Computed values

Q: What does TM give for ZrSe (space group P-6m2) (on the lattice of ZrTe)?
A: The density of states within about 0.2 eV of the Fermi energy is 0.132 states/eV per atom.

Q: What does LDA+SOC give for MgY2Ag (space group P4/mmm)?
A: The density of states within about 0.2 eV of the Fermi energy is 1.109 states/eV per atom and the Fermi-surface average of vF is 2.550 10⁵ m/s.

Task: estimate the DFT-PBEsol result for ordered In0.5Ga0.5Ni (space group P4/mmm).
Answer: density of states within about 0.2 eV of the Fermi energy 0.438 states/eV per atom, Fermi-surface average of vF 6.426 10⁵ m/s, Hill-averaged shear modulus GH 51.83 GPa, Hill-averaged Young's modulus 139.5 GPa, elastic stiffness c11 192.8 GPa and elastic stiffness c12 137.6 GPa

Q: What does DFT-PBEsol give for MgIrCuGa (space group F-43m)?
A: The density of states within about 0.2 eV of the Fermi energy is 0.372 states/eV per atom, the Fermi-surface average of vF is 7.861 10⁵ m/s, the Hill-averaged shear modulus GH is 31.38 GPa, the Hill-averaged Young's modulus is 88.06 GPa, the elastic stiffness c11 is 156.8 GPa and the elastic stiffness c12 is 148.7 GPa.

Task: estimate the DFT (LDA) result for Pt7Ga (space group Fm-3m) (on the lattice of Rh7Ga) (remark: doubtful).
Answer: density of states within about 0.2 eV of the Fermi energy 0.993 states/eV per atom

Q: What does r2SCAN+D3(BJ) give for Li2Zn3Al (space group R-3m)?
A: The density of states within about 0.2 eV of the Fermi energy is 0.251 states/eV per atom.

Q: What does DFT-r2SCAN give for Ca2CuSnN (space group P4/mmm)?
A: The density of states within about 0.2 eV of the Fermi energy is 0.733 states/eV per atom, the intraband plasma frequency ωp (isotropic average) is 3.224 eV, the Drude plasma frequency for light polarized in the basal plane is 2.813 eV, the c-axis unscreened plasma energy is 3.919 eV, the direction-averaged ρλ is 19.77 10⁻¹⁶ Ω m² and the ρλ perpendicular to the c-axis is 19.02 10⁻¹⁶ Ω m².

Q: What does DFT-r2SCAN give for SnCdS2 (space group P-3m1) (on the lattice of SnHgS2)?
A: The density of states within about 0.2 eV of the Fermi energy is 0.208 states/eV per atom and the Fermi-surface average of vF is 4.099 10⁵ m/s.

Task: estimate the DFT (LDA) result for BeCdSn2Bi4 (space group I-4).
Answer: density of states within about 0.2 eV of the Fermi energy 0.123 states/eV per atom

Q: What does r2SCAN+rVV10 give for Hf2ZrSeTe5 (space group P3m1) (at 4 GPa)?
A: The density of states within about 0.2 eV of the Fermi energy is 0.233 states/eV per atom.

Q: What does DFT-HSE06 give for MgYIr2Ga2 (space group P-3m1)?
A: The density of states within about 0.2 eV of the Fermi energy is 0.157 states/eV per atom.

Q: What does r2SCAN+SOC give for RuPt (space group P4/mmm)?
A: The density of states within about 0.2 eV of the Fermi energy is 1.356 states/eV per atom.